Simulation summary

Formula, Case, Theory, Remark, Result
CHCHCHCO(ads) → CCHCHCO(ads) + H(ads) on the Rh(111) surface, -, RPBE//rev-vdW-DF2, -, activation barrier from the adsorbed reactant 0.33 eV
BOH(ads) → OH(ads) + B(ads) on the Mo(110) surface, -, r2SCAN+rVV10//rev-vdW-DF2, the same calculation in rev-vdW-DF2 missed its lab check, activation barrier from the adsorbed reactant 1.34 eV
"breakup of surface-bound TiHNCl into surface-bound TiHCl and N fragments on (100)-oriented, N/Ti-terminated TiN", -, RPBE//rev-vdW-DF2, -, activation barrier from the adsorbed reactant 3.09 eV
SiCl2I* → SiClI* + Cl* step on the Si-terminated IrSi(011) slab (axes b < a < c), -, RPBE//rev-vdW-DF2, -, activation barrier from the adsorbed reactant 0.14 eV
SiCl2I* dissociation to SiCl2* + I* over the Ru/Si-terminated CsCl-type RuSi(110) slab, -, RPBE//rev-vdW-DF2, the saddle has no imaginary mode on a rigid slab, activation barrier from the adsorbed reactant 0.36 eV
the reaction SiH3I* → SiH3* + I* on Ni-terminated δ-Ni2Si(100) (axes b < a < c), -, rev-vdW-DF2, this method missed its lab check; it probably has a faster way to split, activation barrier from the adsorbed reactant 0.32 eV; energy of the transition state relative to the gas-phase reactant -1.99 eV
the reaction AlH3Cl* → AlH3* + Cl* on Al-terminated RuAl(100), -, rev-vdW-DF2, this method missed its lab check, activation barrier from the adsorbed reactant 0.65 eV
H loss from MoO(OH)Br2* to give MoO2Br2* and H* on the Si-terminated (10-11) facet of hexagonal-phase MoSi2, -, rev-vdW-DF2, this method missed its lab check, activation barrier from the adsorbed reactant 0.65 eV
reaction Al(Cp)* → Al* + (Cp)* on Al/Ni-terminated NiAl(110), -, rev-vdW-DF2, this method missed its lab check, activation barrier from the adsorbed reactant 1.65 eV; energy of the transition state relative to the gas-phase reactant -0.70 eV
CH3C(CH2)CH3(ads) → CH3C(CH)CH3(ads) + H(ads) on the W(110) surface, -, r2SCAN+rVV10//rev-vdW-DF2, the same calculation in rev-vdW-DF2 missed its lab check, activation barrier from the adsorbed reactant 0.46 eV; energy of the transition state relative to the gas-phase reactant -1.56 eV
*TiI3 → *TiI2 + *I on the Si/Ti-terminated Ti5Si3(0001) facet, -, rev-vdW-DF2, this method missed its lab check; the saddle is mainly another motion than the bond's breaking, activation barrier from the adsorbed reactant 0.04 eV
*AlH(CH3)Cl → *AlH(CH3) + *Cl on the Al/Sc-terminated Al3Sc(111) facet, -, RPBE//rev-vdW-DF2, -, activation barrier from the adsorbed reactant 0.07 eV; energy of the transition state relative to the gas-phase reactant -0.95 eV
*RuOF → *RuO + *F on Ru(0001) predosed with iodine to 5.9 atoms nm⁻², 1.02 nm² cell, r2SCAN+rVV10//rev-vdW-DF2, "the same calculation in rev-vdW-DF2 missed its lab check on clean surfaces' barriers; the barrier may be too low, as DFT didn't follow the whole path", "activation barrier from the adsorbed reactant 0.73 eV; reverse activation barrier from the separately adsorbed products 1.15 eV; energy of the transition state less that on the clean surface, both relative to the gas 0.99 eV"
dissociation of adsorbed CpH into adsorbed Cp and H on the Al-terminated Al3Ti(110) surface, -, RPBE//rev-vdW-DF2, -, activation barrier from the adsorbed reactant 0.77 eV; energy of the transition state relative to the gas-phase reactant 0.77 eV
the reaction SiI* → I* + Si* on Si-terminated PtSi(011) (axes b < a < c), -, r2SCAN+rVV10//rev-vdW-DF2, the same calculation in rev-vdW-DF2 missed its lab check, activation barrier from the adsorbed reactant 0.09 eV
the reaction Co(CO)4* → Co(CO)3* + CO* on Co(0001), -, optB88-vdW//rev-vdW-DF2, the same calculation in rev-vdW-DF2 missed its lab check; a ligand is bound by another atom than usual; it probably has a faster way to split; further bonds break past the saddle, activation barrier from the adsorbed reactant 0.21 eV
reaction Al(C2H5)3* → Al(C2H5)2* + C2H5* on Al-terminated θ-CuAl2(001) precovered with 2.2 dmap per nm², "1.83 nm² cell, dmap: 1-dimethylamino-2-propoxide", r2SCAN+rVV10//rev-vdW-DF2, "the same calculation in rev-vdW-DF2 missed its lab check on clean surfaces' barriers; the surface itself rearranges; it may split as it lands; the layer rearranges into a higher form than its reference, and a lower one may exist", activation barrier from the adsorbed reactant 1.37 eV
the reaction COH* → OH* + C* on Si-terminated CoSi2(111), -, r2SCAN+rVV10//rev-vdW-DF2, the same calculation in rev-vdW-DF2 missed its lab check, activation barrier from the adsorbed reactant 1.08 eV
reaction Me-amd* → CH3NC(CH3)NCH2* + H* on Ni/Si-terminated NiSi(111), "Me-amd: N,N'-dimethylacetamidinate", r2SCAN+rVV10//rev-vdW-DF2, the same calculation in rev-vdW-DF2 missed its lab check, activation barrier from the adsorbed reactant 1.45 eV
the reaction SiI3OCH(CH3)2* → SiI2OCH(CH3)2* + I* on Si-terminated C54-TiSi2(111), -, r2SCAN+rVV10//rev-vdW-DF2, the same calculation in rev-vdW-DF2 missed its lab check, activation barrier from the adsorbed reactant 0.34 eV; energy of the transition state relative to the gas-phase reactant -0.46 eV
CH3CH2CH2CH2(ads) → CH3CH2CH2CH(ads) + H(ads) on the Ni(111) surface, -, RPBE//rev-vdW-DF2, -, activation barrier from the adsorbed reactant 0.43 eV
reaction OH* → H* + O* on Mo/N-terminated β-Mo2N(001), -, optB88-vdW//rev-vdW-DF2, the same calculation in rev-vdW-DF2 missed its lab check, activation barrier from the adsorbed reactant 0.82 eV
the reaction CHCHCHCHC* → CHCHCHC* + CH* on Ir(111), -, optB88-vdW//rev-vdW-DF2, the same calculation in rev-vdW-DF2 missed its lab check, activation barrier from the adsorbed reactant 1.12 eV
the reaction ring-C6* → chain-C6* on Si-terminated Mo3Si(110), "chain-C6: a chain of bare carbon atoms, ring-C6: a ring of bare carbon atoms", RPBE//rev-vdW-DF2, -, activation barrier from the adsorbed reactant 0.67 eV